DFT results

PBEsol+SOC run on tetragonal CsSrBrCl2 (space group P4mm) (remark: doubtful: it includes the strain energy of another functional's geometry) finished: enthalpy of mixing ΔH_mix from the Cm end members CsSrCl3 and CsSrBr3 = -4.838 meV/atom